Calculations on the reaction BuSH → SBu* + H* (by S-H scission, opening one of the surface's Si-O bonds; BuSH = butanethiol) on amorphous SiO2 surface with 4.1 F atoms per nm² (1.45 nm² cell) with rev-vdW-DF2//r²SCAN+rVV10 (remark: not checked against measurements; one patch of a glass that a learned potential made; the slab has a lower form) yield a reaction energy (from the separated reactants to the adsorbed products) of -0.19 eV.
With HSE06 ΔSCF on r²SCAN+rVV10 geometries, we obtain for a Cl atom (bonded to Hf; accepting an H bond from O) of intact adsorbed HfCp2Cl2 on OH-terminated amorphous Al2O3 (7.2 OH nm⁻²) (coverage 0.90 per nm²) (remark: its lab check passed, but had no case like this; one small patch, and a learned potential made the glass; the surface is metastable, as it has a lower form) a core-level Cl 2p3/2 binding energy (from the vacuum level of the adsorbate-free surface, calibrated to one measured line) of 203.05 eV.
Calculations on O interstitial in 1:3:6 (In:Ga:Zn) amorphous In-Ga-Zn oxide (at a site where it rests at charge 0 as a peroxide ion, with O bonded to Ga at 1.95 Å, Zn at 2.00 Å, Zn at 2.23 Å, and O bonded to In at 2.31 Å, In at 2.36 Å, Fermi level at the conduction band minimum, against ½O2) with HISS (remark: a learned potential made the glass; not checked against measurements, and a related check on crystals missed; one site in one model) yield a formation energy (charge 0) of 1.16 eV.
With r²SCAN, we obtain for an In atom (bonded to 6 O; 3.42 Å from the defect) at an O vacancy (charge +2; the missing O was bonded to 2 In and 2 Zn; nearest metals In at 2.0 Å, Zn at 2.4 Å, In at 2.7 Å, Zn at 2.8 Å and In at 3.4 Å) in In-Ga-Zn oxide (amorphous, 4:1:1 metal atomic ratio) (remark: not checked against measurements; a learned potential made the glass; includes a lasting rearrangement of the glass; without the cell's charged background, about 0.2 eV higher per unit of positive charge; with the core hole its sign may differ) an initial-state In 1s binding-energy shift (relative to its element's mean in the defect-free film) of 0.03 eV and an initial-state In 1s binding-energy shift (relative to the same atom without the defect) of -0.11 eV.
With ωB97X-D3(BJ), we obtain for the gas-phase reaction Ru(C2H5)Cp(CO) + SiH3NHSiH3 → RuH(N(SiH3)2)(C2H5)Cp(CO) (second reactant: a molecular model of an imide bridge; surface modeled: silicon nitride) (remark: a species has a lower, rearranged form) a Hirshfeld charge on the Ru in the product of 0.44 e.
With ωB97M-V/SMD//B3LYP-D4, we obtain for H3PO4-assisted hydrolysis of the Si–N bond in the silicon nitride cluster model Si(NH2)3-NHSiF3 in aqueous solution (3 further explicit waters, etchant at 1 mol/L, associative path) (remark: this method missed its lab check) an electronic energy of the product complex relative to the separated reactants of -173.2 kJ/mol.
With r²SCAN, we obtain for a freestanding 1.87 nm (101) film of copper dialuminide [I4/mcm] (30 atomic layers, both faces Al-terminated and cut 0.34 Å above the next Cu layer, 300 K, current along [1-1-1]) (remark: not checked against measurements) a ballistic conductance per width (Fermi level shifted by -0.2 eV) of 13.2 G₀/nm, a ballistic conductance per width (Fermi level shifted by -0.1 eV) of 14.6 G₀/nm, a ballistic conductance per width (Fermi level shifted by +0.1 eV) of 14.0 G₀/nm and a ballistic conductance per width (Fermi level shifted by +0.2 eV) of 13.7 G₀/nm.
With r²SCAN, we obtain for Tc on Hf's site in monoclinic HfO2 [P21/c] (net spin 2 μB at charge +1 and 3 μB at charge 0) (remark: such energies were too low in their lab check) a vertical emission energy if radiative (electron capture at charge +1) of 1.75 eV and a vertical photoionization energy (electron release from charge 0) of 4.35 eV.
With ωB97X-D3(BJ), we obtain for gaseous IrCp(NCMe)⁻ (doublet, anion of: (acetonitrile)(cyclopentadienyl)iridium) a zero-point energy of 3.487 eV.
Calculations on 2H-WSe2 (P63/mmc) with As on 2.08% of the Se sites (6.7×10²⁰ cm⁻³) (bulk layered crystal, periodic array of neutral dopants, at the undoped r2SCAN+rVV10 lattice, no spin-orbit coupling) with LAK on r²SCAN+rVV10 geometries (remark: not checked against measurements) yield a band velocity relative to the undoped band's (corrected for the array's band folding, at the Fermi surface) of 0.97, a spectral weight kept by the unfolded band (at the Fermi surface) of 84 %, a share of the band on As (at the Fermi surface) of 3.5 % and a share of the band on the replaced atom before doping (at the Fermi surface) of 0.5 %.
Calculations on the gas-phase reaction Zr(iPr)Cl3 → ZrCl3 + iPr with a collision-limit estimate on PBE0-D3(BJ) (remark: not checked against measurements) yield a log10 of an upper bound on the high-pressure rate constant in s⁻¹ (200 °C) of -8.8, a log10 of an upper bound on the high-pressure rate constant in s⁻¹ (300 °C) of -4.0 and a log10 of an upper bound on the high-pressure rate constant in s⁻¹ (400 °C) of -0.6.
Calculations on the reaction N-H* + SiH2I2 → N-SiH2I* + HI on a-Si3N4 with 4.3 NH2/nm² and 4.3 NH/nm² (1.16 nm² cell) with ωB97M-V//r²SCAN+rVV10 with a CCSD(T) cluster correction (remark: not checked against measurements; its edge-sharing tetrahedra may be unusually reactive; one patch of a glass that a learned potential made; the slab has a lower form) yield a reaction energy (from the separated reactants to the separated products) of -0.39 eV.